Formula  Symmetry  Functional  Bulk modulus B_0 [GPa]
SrCl4  P-1  MACE-MPA-0 (machine-learned potential)  15
Ti2MoCu  Fm-3m, cubic  EAM (force field)  125